α″-Fe8N, (101) facet, 4.1 Å film | r²SCAN | net magnetization: 2.60 Bohr magnetons per atom
FeIr2Pd [R3m], (11-20) surface, 5.4 Å film | HISS | net magnetization: 1.13 Bohr magnetons per atom
Co3Pt [I4/mmm, tetragonal] | r²SCAN | net magnetization: 1.51 Bohr magnetons per atom
AgCoCl3 [Cmc21, orthorhombic], two-dimensional structure, 1 layer | HISS (remark: not the ground state) | net magnetization: 0.60 Bohr magnetons per atom